Compound  Case  Theory  Remark  Result
bare wurtzite ZnO(10-10)  etch step (*Cl)2(*O)2(*OH)Zn → the surface without it + ZnCl2(g) (ZnCl2 leaving; once the site has reacted with 2 HCl), 1.34 nm² cell  r2SCAN+rVV10  the saddle covers only part of the step; the saddle may be that of another motion  theoretical gap of the thin slab with its surface states (at the transition state) 1.25 eV
amorphous InGaZnO4 with 6.9 OH per nm²  reaction O-H* + W(NtBu)2(NMe2)2 → O-W(NtBu)2(NMe2)* + HNMe2 (first ligand exchange), 1.16 nm² cell  HSE06-D3(BJ)//r2SCAN+rVV10  crowded by its periodic images; one patch of a glass that a learned potential made  theoretical gap of the thin slab with its surface states (at the transition state) 2.05 eV
clean Si(001)-2×1, strained by +1.5% in its plane  neutral P atom on Si's site, cell area 2.44 nm²  HSE06-D3(BJ)//r2SCAN+rVV10  its k-points omit Γ, so the gap may be too wide; the reference's carrier lies at the surface, so it depends on that one's depth  theoretical gap of the thin slab with its surface states (with P in the top atomic layer) 0.79 eV; highest occupied level of the slab (with P in the top atomic layer, relative to vacuum) -5.41 eV; lowest unoccupied level of the slab (with P in the top atomic layer, relative to vacuum) -4.62 eV
H-covered 4H-SiC(11-20)  reaction CH4(g) + H* → CH3* + H2(g) (exchange with a surface group; the two bonds swap partners) at a surface Si atom, 1.07 nm² cell  HSE06-D3(BJ)//r2SCAN+rVV10  its k-points omit Γ, so the gap may be too wide  theoretical gap of the thin slab with its surface states (before the step) 4.53 eV; highest occupied level of the slab (before the step, relative to vacuum) -5.99 eV; lowest unoccupied level of the slab (before the step, relative to vacuum) -1.46 eV; theoretical gap of the thin slab with its surface states (at the transition state) 4.27 eV; theoretical gap of the thin slab with its surface states (after the step, with any gaseous product gone) 4.53 eV; highest occupied level of the slab (after the step, with any gaseous product gone, relative to vacuum) -5.89 eV
amorphous SiO₂ terminated with free OH groups at 1.4 per nm²  etch step (*O)3Si(OH) + HF(g) + H2O(g) → (*O)3SiF + H2O(g) + H2O(g) (HF replacing OH, with H2O as the proton's relay), four-coordinate Si site, Si-O = 1.62/1.63/1.65/1.66 Å in the initial state, 1.62 Å bond dissociates, 1.45 nm² periodic cell  r2SCAN+rVV10  one patch of a glass that a learned potential made; one site of one small amorphous model; the surface is metastable, as it has a lower form  theoretical gap of the thin slab with its surface states (before the step) 5.79 eV; theoretical gap of the thin slab with its surface states (after the step, with any gaseous product gone) 5.77 eV
silicon (001)-2x1 passivated with hydrogen except at the sites involved  reaction CH3* + H* → CH4(g) (recombinative desorption) at facing atoms of two dimer rows (Si-CH3 and Ge-H), cell area 2.36 nm²  r2SCAN+rVV10  its k-points omit Γ, so the gap may be too wide  theoretical gap of the thin slab with its surface states (before the step) 1.98 eV; theoretical gap of the thin slab with its surface states (at the transition state) 1.19 eV; theoretical gap of the thin slab with its surface states (after the step, with any gaseous product gone) 1.02 eV
otherwise pristine GaP(110) surface  reaction H* + H* → H2(g) (recombinative desorption) at two bonded surface atoms (Ga-H and P-H), cell area 1.25 nm²  HSE06-D3(BJ)//r2SCAN+rVV10  its k-points omit Γ, so the gap may be too wide  theoretical gap of the thin slab with its surface states (before the step) 2.40 eV; highest occupied level of the slab (before the step, relative to vacuum) -5.97 eV; lowest unoccupied level of the slab (before the step, relative to vacuum) -3.56 eV; theoretical gap of the thin slab with its surface states (at the transition state) 2.44 eV; theoretical gap of the thin slab with its surface states (after the step, with any gaseous product gone) 2.34 eV; highest occupied level of the slab (after the step, with any gaseous product gone, relative to vacuum) -6.04 eV
hydroxylated bixbyite Y₂O₃(111), with 3.1 bridging OH per nm²  reaction O-H* + O-Y(MeCp)2* → (O)2Y(MeCp)* + MeCpH (later ligand exchange; following O-H* + Y(MeCp)3 → O-Y(MeCp)2* + MeCpH; the grafted Y is bonded to one O and one OH of the surface), cell area 1.94 nm²  r2SCAN+rVV10  -  theoretical gap of the thin slab with its surface states (at the transition state) 3.13 eV; theoretical gap of the thin slab with its surface states (after the step, with any gaseous product gone) 3.41 eV
NH₂/OH/NH-terminated a-Si₂N₂O (1.7, 3.4 and 3.4 groups/nm², respectively)  etch step (*N)(*O)2Si(NH2) + HF(g) + H2O(g) → (*O)2SiF(NH2) + *NH + H2O(g) (HF breaking the Si-N back bond, with H2O as the proton's relay), attack on the 1.72 Å bond of the Si with pre-reaction bonds to O (1.63, 1.64 Å) and N (1.71, 1.72 Å), in a cell of 1.18 nm²  HSE06-D3(BJ)//r2SCAN+rVV10  one patch of a glass that a learned potential made; one site of one small amorphous model; the surface is metastable, as it has a lower form  theoretical gap of the thin slab with its surface states (before the step) 5.19 eV; highest occupied level of the slab (before the step, relative to vacuum) -6.25 eV; lowest unoccupied level of the slab (before the step, relative to vacuum) -1.06 eV
4H-SiC(11-20) surface covered with H atoms  neutral P atom on C's site, cell area 1.07 nm²  HSE06-D3(BJ)//r2SCAN+rVV10  its k-points omit Γ, so the gap may be too wide  theoretical gap of the thin slab with its surface states (with P in the fifth atomic layer) 0.74 eV; highest occupied level of the slab (with P in the fifth atomic layer, relative to vacuum) -2.64 eV; lowest unoccupied level of the slab (with P in the fifth atomic layer, relative to vacuum) -1.90 eV; theoretical gap of the thin slab with its surface states (with P in the top atomic layer, without that site's H) 4.08 eV; highest occupied level of the slab (with P in the top atomic layer, without that site's H, relative to vacuum) -5.96 eV; lowest unoccupied level of the slab (with P in the top atomic layer, without that site's H, relative to vacuum) -1.88 eV
bare (111)-oriented Cu₂O substrate  etch step *Cu + *OH + HCl(g) → *Cu-Cl + H2O(g) (HCl turning OH into H2O; once the site has reacted with 1 HCl), cell area 1.24 nm²  HSE06-D3(BJ)//r2SCAN+rVV10  the surface is metastable, as it has a lower form  theoretical gap of the thin slab with its surface states (before the step) 1.94 eV; highest occupied level of the slab (before the step, relative to vacuum) -5.88 eV; lowest unoccupied level of the slab (before the step, relative to vacuum) -3.93 eV
(111) surface of germanium with every outermost atom terminated by a single hydrogen atom  etch step (*Ge)GeH2(OH) + H2O(g) → *GeH + GeH2(OH)2(g) (H2O breaking the last Ge-Ge back bond), cell area 1.25 nm²  HSE06-D3(BJ)//r2SCAN+rVV10  its k-points omit Γ, so the gap may be too wide  theoretical gap of the thin slab with its surface states (before the step) 1.82 eV; highest occupied level of the slab (before the step, relative to vacuum) -5.07 eV; lowest unoccupied level of the slab (before the step, relative to vacuum) -3.25 eV; theoretical gap of the thin slab with its surface states (at the transition state) 1.79 eV; theoretical gap of the thin slab with its surface states (after the step, with any gaseous product gone) 1.82 eV; highest occupied level of the slab (after the step, with any gaseous product gone, relative to vacuum) -4.87 eV
β-Si₃N₄(0001) surface with 6.0 NH₂ groups and 6.0 NH groups per nm²  etch step (*N)2(*NH)SiCl + HCl(g) + H2O(g) → (*N)(*NH)SiCl2 + *NH + H2O(g) (HCl breaking the Si-N back bond (to *N), with H2O as the proton's relay), cell area 1.50 nm²  r2SCAN+rVV10  -  theoretical gap of the thin slab with its surface states (before the step) 3.91 eV; theoretical gap of the thin slab with its surface states (after the step, with any gaseous product gone) 3.97 eV
MoS₂ monolayer missing one top S in every 16  etch step ClF3(g) → ClF2 (near the surface, with no covalent bond to it) + F (on 3 Mo), where the ClF2 is held as an anion (ClF3 breaking its Cl-F bond), cell area 1.40 nm²  HSE06-D3(BJ)//r2SCAN+rVV10  its k-points omit Γ, so the gap may be too wide  theoretical gap of the thin slab with its surface states (before the step) 1.68 eV; highest occupied level of the slab (before the step, relative to vacuum) -6.28 eV; lowest unoccupied level of the slab (before the step, relative to vacuum) -4.60 eV; theoretical gap of the thin slab with its surface states (with the products adsorbed) 1.74 eV
bare AlN(0001) with a (2×2) Al adatom reconstruction  reaction SiH2Cl2(g) → SiH2Cl* + Cl* (dissociative adsorption; SiH2Cl goes to the Al rest atom and Cl to the Al adatom) at an adatom and the nearest rest atom (bare Al and bare Al), cell area 1.00 nm²  HSE06-D3(BJ)//r2SCAN+rVV10  its k-points omit Γ, so the gap may be too wide  theoretical gap of the thin slab with its surface states (before the step) 1.88 eV; highest occupied level of the slab (before the step, relative to vacuum) -4.66 eV; lowest unoccupied level of the slab (before the step, relative to vacuum) -2.78 eV
bare (110)-oriented rutile SnO₂ surface  etch step *SnCl2 + HCl(g) → *SnCl2-Cl + H (on 1 O) (HCl splitting its H-Cl bond; once the site has reacted with 2 HCl), cell area 1.29 nm²  HSE06-D3(BJ)//r2SCAN+rVV10  sensitive to the slab's thickness  theoretical gap of the thin slab with its surface states (before the step) 2.15 eV; highest occupied level of the slab (before the step, relative to vacuum) -8.31 eV; lowest unoccupied level of the slab (before the step, relative to vacuum) -6.16 eV
bare monoclinic ZrO2(-111)  reaction SiH3(NiPr2) → SiH3* + NiPr2* (dissociative adsorption), 1.33 nm² cell  HSE06-D3(BJ)//r2SCAN+rVV10  -  theoretical gap of the thin slab with its surface states (before the step) 5.25 eV; highest occupied level of the slab (before the step, relative to vacuum) -7.57 eV; lowest unoccupied level of the slab (before the step, relative to vacuum) -2.32 eV; theoretical gap of the thin slab with its surface states (at the transition state) 3.28 eV; theoretical gap of the thin slab with its surface states (with the products adsorbed) 4.15 eV
monoclinic HfO₂(001) hydroxylated to 7.6 bridging OH/nm²  reaction O-H* + SiH3(NiPr2) → O-SiH3* + HNiPr2 (first ligand exchange), cell area 1.06 nm²  HSE06-D3(BJ)//r2SCAN+rVV10  -  theoretical gap of the thin slab with its surface states (before the step) 5.94 eV; highest occupied level of the slab (before the step, relative to vacuum) -7.85 eV; lowest unoccupied level of the slab (before the step, relative to vacuum) -1.92 eV